DFT results

DFT (r2SCAN) run on Na2IrTaO6 [P21/c] finished: magnetic moment = 0.20 μB/atom
r²SCAN, harmonic run on Pt4Cu3Ge [I4/mmm, no. 139] finished: min ω_opt(Γ) (r2SCAN, < 0 if imaginary) = 74 cm⁻¹, largest vibrational wavenumber at the Brillouin-zone centre (r2SCAN, LO shift omitted) = 220 cm⁻¹, softest cell-doubling zone-boundary phonon in r2SCAN (imaginary frequencies given as negative) = -7 cm⁻¹, highest r2SCAN phonon frequency = 231 cm⁻¹
DFT (r2SCAN) run on ZrGeSi [Cmcm], spin-orbit: if heavy finished: electron-phonon resistivity at 300 K along the direction of highest conductivity = 15.16 μΩ cm, ratio of the resistivity along the least conductive direction to that along the most conductive = 3.75, r2SCAN Ziman electron-phonon resistivity at 77 K, SOC-corrected where applicable = 2.36 μΩ cm, (1/ρ)(dρ/dT) of the phonon-limited resistivity at 300 K in r2SCAN with any SOC correction = 0.386 % per K, electron Drude lifetime τD at T = 300 K from r2SCAN, with spin–orbit correction if any = 21.5 fs, plasma energy ħω_p calculated with r2SCAN, including any SOC shift = 3.30 eV
DFT (r2SCAN) run on WMoN [Pbcm, no. 57] finished: E_f = -0.29 eV per atom